First-principles data

crystal, symmetry, case, method, remark, E_f [eV per atom], experimental value
In3GaAl2P6, P1, -, PET-OMAD-S (machine-learned potential), -, -0.35, -
CoCu, R-3m, -, DFT (PBEsol), -, 0.14, -
In4TeSe2S, P3m1, -, MACE-MPA-0+D3(BJ) (machine-learned potential), -, -0.45, -
Pt2GeSi, Pmc21, -, r2SCAN meta-GGA, doubtful: it includes the strain energy of another functional's geometry, -0.56, -
Ta3Mo2C5, Immm, -, DFT (PBE), -, -0.35, -
Y4Pt4Sn3Ge, P-43m, -, DFT-LDA, doubtful: it includes the strain energy of another functional's geometry, -1.02, -
TiNb3C2N2, P-6m2, -, PET-OMat-S (machine-learned potential), -, -0.91, -
molybdenum(VI) oxide-II, -, "2D sheet, 1 monolayer", r2SCAN meta-GGA, doubtful: it includes the strain energy of another functional's geometry, -2.08, -
HfZr3O8, I-42m, -, DFT (PBEsol), doubtful: it includes the strain energy of another functional's geometry, -3.52, -
Ti2PtPdSi2, Pmn21, -, DFT (PBE), -, -0.93, -
CoNiGe2, Pmc21, -, DFT-LDA, -, -0.29, -
cubic indium(III) phosphide, F-43m, -, PET-OMAD-S (machine-learned potential), -, -0.20, formation enthalpy -88.7 kJ/mol (298 K)